Calculated properties

- Hf3TaRu4 (space group P4/mmm): r2SCAN meta-GGA DOS within ~0.4 eV of EF 0.566 states/eV per atom
- Mn6Co5Ni (space group Immm): PBEsol+DMFT largest long-lived d-shell local moment in the paramagnetic state 3.320 Bohr magnetons, maximum instantaneous local moment of a d shell 3.529 Bohr magnetons
- Hf9Zr13Ta2N24 (space group P31m), closely spaced dopants: r2SCAN meta-GGA length of lattice vector a 5.455 Å, lattice parameter c 21.88 Å, minimum distance between the two tantalum atoms 3.150 Å
- Y3FeAl3Si2 (space group P-62m), Ga replacing Si, substitution level 1/6: r2SCAN+rVV10 substitutional energy 0.42 eV
- NbWCr2 (space group P4/mmm), neutral Cr vacancy, supercell of 32 atoms: HSE06 hybrid DFT DOS within ~0.4 eV of EF 0.592 states/eV per atom
- W2NCl8 (space group P-1), C replacing N, substitution level 1/4: rVV10 substitutional energy 1.98 eV
- BaPtPdIn2 (space group P4/nmm): OFR2 (remark: doubtful) DOS within ~0.2 eV of EF 0.623 states/eV per atom
- CdHg4Te5 (1 0 0) surface (space group Imm2), thickness t = 6.9 Å: HSE06 hybrid DFT (remark: doubtful: the cells may differ in a second way, such as a distortion that only some of them made, so their differences needn't come from the stated change) calculated E_gap 1.53 eV [experiment: bulk Hg0.8Cd0.2Te (alloy, F-43m): band gap 0.16 eV (298 K, optical absorption)]
- Cu2O3 (space group Fdd2), (010) surface, 5.9 Å film: HSE06 hybrid DFT E_vac − E_CBM 6.40 eV
- Zn4O3S (space group I-42m): DFT (PBEsol) cell volume per atom 13.4 Å³/atom
- CaAg2SiSe4 (space group I222), (100) surface, 14.1 Å film: MS-PBEl E_vac − E_CBM 4.38 eV
- Ag2In3Bi (1 1 0) surface (space group Fmm2), thickness t = 4.9 Å: r2SCAN meta-GGA calculated E_gap 0.00 eV
- SrAl3Si (space group I4mm): DFT (PBEsol) DOS within ~0.4 eV of EF 0.392 states/eV per atom
- InAlN2 (0 1 0) surface (space group Pna21), thickness t = 16.6 Å: HSE06 hybrid DFT calculated direct gap Eg,dir 2.551 eV [experiment: Al0.5In0.5N (alloy, wurtzite, P63mc): optical gap 2.56 eV (film, sputtered on sapphire, degenerate n-type 10^20-10^21 cm-3, Burstein-Moss shifted)]
- Ta4Ir (1 1 0) surface (space group I4/m), thickness t = 10.1 Å: vdW-DF2 calculated E_gap 0.00 eV
- Hf2V3Fe (space group P63/mmc): PBEsol+DMFT largest long-lived d-shell local moment in the paramagnetic state 0.198 Bohr magnetons, maximum instantaneous local moment of a d shell 1.910 Bohr magnetons, quasiparticle mass renormalisation 1.240
- MgPd2 (0 0 1) surface (space group Pnma), thickness t = 16.2 Å: DFT (PBEsol) DOS within ~0.2 eV of EF 0.455 states/eV per atom
- Mg2Al3B10 (space group P6/mmm): DFT-LDA (remark: doubtful: it includes the strain energy of another functional's geometry) enthalpy of formation -0.15 eV per atom
- TiRh2 (1 0 0) surface (space group Cmmm), thickness t = 7.6 Å: r2SCAN meta-GGA calculated E_gap 0.00 eV
- A15 V3Pt, Co replacing Pt, substitution level 1/8: HSE06 hybrid DFT (remark: doubtful: it includes the strain energy of another functional's geometry) substitutional energy 1.98 eV
- GeSi11 (space group R3), neutral Si vacancy (site 3 of 7), supercell of 48 atoms: r2SCAN+rVV10 total magnetization of the cell 2 Bohr magnetons, max. atomic spin moment ms 0.253 Bohr magnetons
- Mg2HgZn5S8 (space group P3m1), neutral S vacancy (site 8 of 8), supercell of 64 atoms: DD-RSH-CAM calculated largest energy gap near the Fermi level 2.676 eV, calculated ε(lowest unoccupied) − ε(highest occupied) 2.676 eV
- Pt2Au2Cu3 (space group P-1), (100) surface, 8.1 Å film: HSE06 hybrid DFT (remark: doubtful: it includes the strain energy of another functional's geometry) surface energy 1.50 J/m²
- VPd (space group Pnma): DFT (PBEsol) elastic-constant Debye temperature TD 397.3 K